PBEsol run on tetragonal HfTi2N2O in I4mm finished: elastic constant C33 = 485.2 GPa, elastic constant C44 = 86.73 GPa, Poisson's ratio (Hill average) = 0.282, longitudinal speed of sound in a polycrystal = 7.118 km/s, transverse speed of sound in a polycrystal = 3.924 km/s, elastic Debye temperature = 600.1 K
PBEsol run on tetragonal Ba2ZrTiO6 in P4mm finished: mean electron effective mass = 0.70 m_e
PBEsol run on rhombohedral Eu2STe in R-3m finished: volume = 27.6 Å³/atom
LDA run on rutile-type silica finished: hole mass (harmonic mean over directions) = 1.253 m_e
r2SCAN run on Si2CGe in P-4m2, +1% uniaxial strain along [110] finished: mean transverse strain = -0.245 %
PBEsol run on RuFeS4 in P2/m finished: shortest distance from Fe to its first shell of neighbours = 2.210 Å, longest distance from Fe to its first shell of neighbours = 2.245 Å
PBE run on orthorhombic InSn5 in F222 finished: lattice constant a = 3.227 Å, lattice constant b = 8.359 Å, lattice constant c = 25.22 Å, density = 6.917 g/cm³, mean distance to the nearest neighbour = 3.062 Å, shortest distance from In to its first shell of neighbours = 3.080 Å
PET-OMat-S (machine-learned potential) run on tetragonal InY2AlN4 in P-4m2 finished: volume = 15.2 Å³/atom